Simulation summary

compound  symmetry  case  functional  remark  surface energy [J/m²]
Hf2ZrC2N  P-3m1  (11-20) surface, 4.9 Å film  HSE06  doubtful: it includes the strain energy of another functional's geometry  3.8
TiMoAl2  Imm2, orthorhombic  (0 1 0) facet, 6.3 Å film  HSE03  doubtful: it includes the strain energy of another functional's geometry  2.0
Y2Sc3  I4/mmm, tetragonal  (1 1 0) facet, 7.1 Å film  AM05  doubtful: it includes the strain energy of another functional's geometry  1.2
IrAgGe2  Pmn21, orthorhombic  (1 0 0) facet, 3.7 Å film  optB88-vdW  doubtful: it includes the strain energy of another functional's geometry  1.0
Pt2AuAg3  P-3m1  (0001) surface, 14.1 Å film  PET-OMat-S (machine-learned potential)  -  0.9
Pd2Al  Pnma  (100) surface, 8.1 Å film  r2SCAN  -  1.7
Mo2CoNi  I4/mmm  (100) surface, 3.7 Å film  PBEsol+SOC  doubtful: it includes the strain energy of another functional's geometry  2.8
samarium oxide fluoride  R-3m, rhombohedral  (0001) facet, 6.4 Å film  r2SCAN+SOC  doubtful: it includes the strain energy of another functional's geometry  1.2